r2SCAN predicts that ScTiCoNiAs<sub>2</sub> (space group R3m) has a shear elastic modulus of 86 GPa and an elastic modulus (E) of 217 GPa. r2SCAN+rVV10 predicts that Li<sub>7</sub>Mg<sub>6</sub>Pd<sub>6</sub>AgSn<sub>7</sub> (space group R3) has a shear elastic modulus of 39 GPa and an elastic modulus (E) of 101 GPa. r2SCAN gives CoNi (space group I4<sub>1</sub>/amd) a shear elastic modulus of 112 GPa and an elastic modulus (E) of 287 GPa. As measured, CoNi (fcc, Fm-3m) has a shear modulus of 69.6 GPa and a Young's modulus of 183.4 GPa (tensile test). r2SCAN gives CuPt3BS5 (space group P2221) a shear elastic modulus of 44 GPa and an elastic modulus (E) of 118 GPa. r2SCAN gives Pb<sub>5</sub>SeS<sub>4</sub> (space group I4/m) a shear elastic modulus of 31 GPa and an elastic modulus (E) of 78 GPa. r2SCAN gives CaScC (space group R3m) a shear elastic modulus of 21 GPa and an elastic modulus (E) of 55 GPa. r2SCAN predicts that Ca<sub>4</sub>Ti<sub>5</sub>N<sub>9</sub> (space group C2/m) has a shear elastic modulus of 114 GPa and an elastic modulus (E) of 271 GPa. r2SCAN predicts that LiGeAsO5 (space group C2/m) has a shear elastic modulus of 44 GPa and an elastic modulus (E) of 111 GPa. r2SCAN+U predicts that RhIrWO6 (space group P321) has a shear elastic modulus of 88 GPa and an elastic modulus (E) of 235 GPa. r2SCAN gives KNa<sub>5</sub>AlAs<sub>3</sub> (space group P-1) a shear elastic modulus of 17 GPa and an elastic modulus (E) of 42 GPa. r2SCAN+U gives FeRh<sub>3</sub>O<sub>6</sub> (space group R3) a shear elastic modulus of 93 GPa and an elastic modulus (E) of 247 GPa. r2SCAN predicts that Tm<sub>2</sub>NiSn<sub>6</sub> (space group Cmmm) has a shear elastic modulus of 44 GPa and an elastic modulus (E) of 109 GPa. r2SCAN predicts that dreyerite (bismuth vanadium tetraoxide) has a shear elastic modulus of 38 GPa and an elastic modulus (E) of 103 GPa. r2SCAN+rVV10 gives PtV2Se6 (space group C2/m) a shear elastic modulus of 23 GPa and an elastic modulus (E) of 58 GPa. r2SCAN+U gives WMoO6 (space group P-1) a shear elastic modulus of 47 GPa and an elastic modulus (E) of 100 GPa. r2SCAN gives Ni<sub>2</sub>HgCd (space group Fdd2) a shear elastic modulus of 32 GPa and an elastic modulus (E) of 88 GPa.